DFT results

Task: estimate the HISS result for O vacancy with 2 added H atoms near the amorphous ZrO$_2$/amorphous Al$_2$O$_3$ interface (at a depth of 0.1 Å in amorphous Al$_2$O$_3$ from interface 1) (remark: one site in one model; the passivant doesn't stay bonded at the defect; the defect moves or rebonds away from this site; a nearby site is lower; a lower state of another sort isn't counted; its depth differs with its charge; the same calculation in HSE06 missed its lab check).
Answer: transition level above valence band of amorphous ZrO2 (+4/+2) 3.94 eV